{"compound": "monoclinic TaSn3Se8", "space_group": "P2/m, monoclinic", "system": "neutral interstitial Sn, 24-atom supercell, referenced to the pure elements", "method": "vdW-DF2", "remark": "doubtful: it includes the strain energy of another functional's geometry", "energy of formation [eV]": 2.09}
{"compound": "W2MoS3Se3", "system": "P substituting for Se (site 3 of 3) in a sheet, x_P = 11.1%", "method": "hybrid DFT (HSE06)", "ionization potential (IP) [eV]": 5.85}